{"compound": "NiPt5Fe2", "space_group": "I4/mmm", "system": "biaxial ε∥ = -3.6%, (001) plane", "method": "r2SCAN", "atomic volume [Å3/atom]": 13.7}
{"compound": "příbramite (copper antimony diselenide)", "method": "r2SCAN", "atomic volume [Å3/atom]": 24.0}